formula & symmetry & case & method & result \\
\hline
Ge$_5$Si & No. 164 & -3% biaxial strain in the (0001) plane & DFT (LDA) & energy relative to the unstrained structure 23.43 meV/atom; half-trace of the in-plane stress tensor (compression negative) -6.066 GPa \\
ordered In$_{1.5}$Al$_{0.5}$O$_3$ & No. 148 & R3 order with 12% unlike pairs & SevenNet-0 (machine-learned potential) & ΔE$_f$ -1.89 eV per atom \\
Ga$_6$NP$_5$ & No. 21 & +2.4% biaxial strain in the (001) plane, other dimensions held & DFT-PBE & direction-averaged hole mass m$_h$ (harmonic mean) 0.161 m0; energy relative to the unstrained structure 12.56 meV/atom; half-trace of the in-plane stress tensor (compression negative) 4.215 GPa \\
A15 Zr$_3$Au & - & +2% biaxial strain in the (110) plane, other dimensions held & DFT-PBE & average nearest-neighbor distance 2.870 angstrom; shortest bond length from Zr to its first coordination sphere 2.789 angstrom; maximum distance from Zr to its first-shell neighbors 3.458 angstrom \\